RPBE run on AuCoZr₄ (space group I422, no. 97) finished: density of states within about 0.2 eV of the Fermi level = 1.283 states/eV per atom
LDA run on RhAl, (110) film, about 8 Å thick, with Zr for the outermost Al finished: density of states within about 0.2 eV of the Fermi level = 0.667 states/eV per atom
RPBE run on rock-salt NbC (space group Fm3̄m, no. 225), (001)-oriented surface, 9.0 Å film finished: density of states within about 0.2 eV of the Fermi level = 0.389 states/eV per atom
PBEsol run on Li, film, in (112̄0) orientation,, about 8 Å thick, with Y for the outermost Li finished: density of states within about 0.2 eV of the Fermi level = 1.456 states/eV per atom
PBE run on Ti3O5 (space group Cmcm), (001) surface, 9.9 Å film finished: density of states within about 0.2 eV of the Fermi level = 0.465 states/eV per atom, spin polarisation near the Fermi level = 0.35 %, largest spin moment on one atom = 0.191 μB
LDA run on ReFe3 (space group P63/mmc) finished: density of states within about 0.2 eV of the Fermi level = 1.018 states/eV per atom
r2SCAN run on Ni (space group Fm-3m), (111) surface, 6.1 Å film finished: density of states within about 0.2 eV of the Fermi level = 0.947 states/eV per atom, spin polarisation near the Fermi level = -69.88 %, largest spin moment on one atom = 0.895 μB
PBEsol run on NbH (space group I4/mmm) finished: density of states within about 0.2 eV of the Fermi level = 0.531 states/eV per atom, mean Fermi velocity = 4.730 10⁵ m/s